Calculated properties

Within PET-OMat-S (machine-learned potential), zinc-blende beryllium selenide [F-43m, #216] is found to have a polycrystalline shear modulus in the Voigt-Reuss-Hill approximation of 53.21 GPa, an E_Hill of 128.8 GPa, an elastic stiffness constant C11 of 126.0 GPa, an elastic stiffness constant C12 of 48.32 GPa, an elastic stiffness constant C44 of 65.70 GPa and a Poisson's ratio (Voigt–Reuss–Hill average) of 0.211.
Within PET-MAD-S 1.6 (machine-learned potential), ScZn2Te3F [P-6m2] is found to have a polycrystalline shear modulus in the Voigt-Reuss-Hill approximation of 16.02 GPa, an E_Hill of 44.60 GPa, an elastic stiffness constant C11 of 100.0 GPa, an elastic stiffness constant C12 of 65.44 GPa, an elastic stiffness constant C13 of 42.25 GPa and an elastic stiffness constant C33 of 116.7 GPa.
Within MACE-MPA-0 (machine-learned potential), MnCoGeSi [P2₁, #4] is found to have a polycrystalline shear modulus in the Voigt-Reuss-Hill approximation of 97.55 GPa, an E_Hill of 241.0 GPa, a Poisson's ratio (Voigt–Reuss–Hill average) of 0.235, a longitudinal sound velocity vl (polycrystalline) of 6.135 km s⁻¹, a polycrystalline transverse sound velocity of 3.610 km s⁻¹ and a Debye temperature from elastic wave velocities of 521.7 K.
Within SevenNet-0 (machine-learned potential), the potassium aluminum zirconium oxide KAlZr₂O₆ [Amm2, #38] is found to have a polycrystalline shear modulus in the Voigt-Reuss-Hill approximation of 23.65 GPa, an E_Hill of 62.78 GPa, a Poisson's ratio (Voigt–Reuss–Hill average) of 0.328, a longitudinal sound velocity vl (polycrystalline) of 5.537 km s⁻¹, a polycrystalline transverse sound velocity of 2.804 km s⁻¹ and a Debye temperature from elastic wave velocities of 350.6 K.